DFT results

| Crystal | Space group | Theory | Formation energy from the elements [eV per atom] |
|---|---|---|---|
| Cr6SnP | Pm-3 | r2SCAN+rVV10 | 0.16 |